First-principles data

When O8Sr6Zr (space group #225) (+4.5% [111] uniaxial strain, lateral dimensions fixed) is calculated with CAM-B3LYP, the calculated smallest direct gap is 7.998 eV.
When wurtzite beryllium sulphide (P = 16 GPa) is calculated with r²SCAN, the calculated smallest direct gap is 5.661 eV.